Simulation summary

Q: What does HSE06 hybrid DFT give for PbS2 in Fd-3m?
A: The calculated band gap is 1.02 eV.

Task: estimate the r²SCAN+rVV10 result for AgMg2InS4 in Cm.
Answer: calculated band gap 1.04 eV

Measurements on BiMn2O5 (Pbam) find a band gap of 1.2 eV (approximate value).
Q: What does HSE06 hybrid DFT give for mullite-type BiMn2O5?
A: The calculated band gap is 2.79 eV.

Q: What does HSE06 hybrid DFT give for Y3ScS6 in Pnnm?
A: The calculated band gap is 1.39 eV.